Computed values

compound  symmetry  functional  remark  magnetic moment per atom [Bohr magnetons per atom]  measured
B2 nitinol  Pm-3m, #221  HSEsol  -  1.00  -
Rh2FeSn  I4/mmm  GGA-PBEsol  -  0.95  saturation moment per atom = 0.76 μB (tetragonally distorted Heusler, from low-field study)
IrHo  Pm-3m, #221  vdW-DF2  4f moments left out  0.00  -
L21 GaMnNi2  -  GGA-PBE  -  1.03  saturation moment per atom = 1.05 μB
Ti2Na2Sb2O  I4/mmm, #139  r²SCAN  in its own antiferromagnetic order  0.00  -
spinel tricobalt tetroxide  -  BLYP  in its own antiferromagnetic order  0.00  -
Mn4Nb2O9  P-3c1  RPBE  in its own antiferromagnetic order  0.00  -
chromium gallium carbide  P63/mmc, #194  vdW-DF-cx  in its own antiferromagnetic order  0.00  -
copper aluminate spinel  -  B3LYP  in its own antiferromagnetic order  0.00  -
NaCl-type gadolinium nitride  -  optB88-vdW  -  3.50  saturation moment per atom = 3.3 μB (0 K)
uranium diboride  P6/mmm, #191  PBE+D3  -  0.00  -
W2BiEuO9  Pnma, #62  GGA-PBEsol  -  0.46  -
orthopyroxene-type manganese metagermanate  -  B3LYP  in its own antiferromagnetic order  0.00  -
Cu12Sb4S13  I-43m, #217  AM05  -  0.00  -
CoBr2  P-3m1  r²SCAN+D4  in its own antiferromagnetic order  0.00  -
pyrophanite (manganese titanate)  -  r²SCAN+D4  in its own antiferromagnetic order  0.00  -
beta-pyrochlore Os2KO6  -  PBE0  -  0.01  -
epsilon-iron monosilicide  -  vdW-DF3-opt2  -  0.00  FeSi (phase not stated): saturation moment per atom = 0.1 μB (5 K, disordered alloy, per Fe atom, magnetisation measurements)
C14 Mn2Sc  P63/mmc, #194  r²SCAN0  -  0.01  -
α′-V2NaO5  -  RPBE  in its own antiferromagnetic order  0.00  -
nickel orthotellurate  R3, #146  r²SCAN+D4  in its own antiferromagnetic order  0.00  -
tetragonal dimanganese boride  I4/mcm, #140  HSEsol  -  2.25  -
Heusler GaHfPd2  -  r²SCAN+D3  -  0.00  -
green phase Y211  -  r²SCAN  in its own antiferromagnetic order  0.00  -
AgGdGe  P-62m, #189  r²SCAN+D4  in its own antiferromagnetic order  0.00  -
hcp cobalt  P63/mmc, #194  optB86b-vdW  -  1.58  saturation moment per atom = 1.715 μB (extrapolated to 0 K)
Th3P4-type La3S4  -  LDA  -  0.00  -
rock-salt VO  Fm-3m  vdW-DF3-opt2  in its own antiferromagnetic order  0.00  -
tungsten tetrachloride  C2/m, #12  vdW-DF3-opt2  -  0.00  -
potassium ytterbium tungstate  C2/c, #15  vdW-DF3-opt2  -  0.08  -
LaFe4Sb12  Im-3  LDA  -  0.00  -
orthorhombic chromium arsenide  -  r²SCAN  in its own antiferromagnetic order  0.00  CrAs (zincblende, F-43m): saturation moment per atom = 1.5 μB (film, 300 K, epitaxial on GaAs(001), field in plane, SQUID magnetometry)